Calculated properties

- C₁₀H₁₀N₄NiS₄ [C2/c]: r2SCAN+rVV10 volume 12 Å³ per atom